First-principles data

| Crystal | Space group | System | Functional | Remark | Result |
|---|---|---|---|---|---|
| AlAuCa | No. 129 | Sn(Al), 1 in 8 | HSE | - | near-Fermi-level density of states (DOS, window half-width ≈ 0.4 eV) 0.359 states/eV per atom |
| CRh2RuY | No. 123 | Ru(Rh)^0, 30-atom cell | MS-PBEl | - | near-Fermi-level density of states (DOS, window half-width ≈ 0.4 eV) 0.505 states/eV per atom |
| tungsten diarsenide | No. 12 | - | OFR2 | - | near-Fermi-level density of states (DOS, window half-width ≈ 0.4 eV) 0.406 states/eV per atom |
| Al4Ir2NiRu | No. 99 | Cu(Ir) (14-fold site), 1 in 8 | r²SCAN | - | near-Fermi-level density of states (DOS, window half-width ≈ 0.4 eV) 0.294 states/eV per atom |
| HgIn4SeTe2 | No. 10 | - | HSE | - | near-Fermi-level density of states (DOS, window half-width ≈ 0.4 eV) 0.317 states/eV per atom |
| MgPd4Sn2 | No. 166 | Ni(Pd) (5-fold site), 1 in 16 | GGA-PBEsol | - | near-Fermi-level density of states (DOS, window half-width ≈ 0.4 eV) 0.486 states/eV per atom |
| Hf4SSe9Ta | No. 1 | - | optB88-vdW | - | near-Fermi-level density of states (DOS, window half-width ≈ 0.4 eV) 0.267 states/eV per atom |
| InNi4Y | No. 216 | Co(Ni), 1 in 16 | r²SCAN | - | near-Fermi-level density of states (DOS, window half-width ≈ 0.4 eV) 0.761 states/eV per atom; spin polarisation in the vicinity of the Fermi level -9.46 %; largest single-site spin moment (m_max) 1.660 μB |
| AgBa2CIr | No. 123 | V(C)^0, 30-atom cell | GGA-PBEsol | - | near-Fermi-level density of states (DOS, window half-width ≈ 0.4 eV) 0.542 states/eV per atom |
| Ir2O7Sr2 | No. 227 | V(Ir)^0, 44-atom cell | optB88-vdW | - | near-Fermi-level density of states (DOS, window half-width ≈ 0.4 eV) 0.702 states/eV per atom; spin polarisation in the vicinity of the Fermi level 13.03 %; M_tot per cell 4.225 μB; largest single-site spin moment (m_max) 0.569 μB |
| Zr4Nb4Bi3Sb | Amm2 | - | r²SCAN | - | near-Fermi-level density of states (DOS, window half-width ≈ 0.4 eV) 0.523 states/eV per atom |
| Hg2Rh | No. 123 | - | WC | - | near-Fermi-level density of states (DOS, window half-width ≈ 0.4 eV) 0.403 states/eV per atom |
| pyrite iridium oxide | - | F(O), 6.25% F | optB88-vdW | - | near-Fermi-level density of states (DOS, window half-width ≈ 0.4 eV) 0.604 states/eV per atom |
| Cu4MgSc | No. 216 | Sc(Mg)^0, 48-atom cell | HSE | - | near-Fermi-level density of states (DOS, window half-width ≈ 0.4 eV) 0.398 states/eV per atom |
| Al5AsInN5 | No. 156 | S(N) (site 1 of 5), 1 in 15 | r²SCAN | - | near-Fermi-level density of states (DOS, window half-width ≈ 0.4 eV) 0.116 states/eV per atom |
| Ba2CoO6U | No. 225 | Ag(Co), 1 in 4 | PBEsol+U | doubtful | near-Fermi-level density of states (DOS, window half-width ≈ 0.4 eV) 0.119 states/eV per atom; spin polarisation in the vicinity of the Fermi level -3.97 % |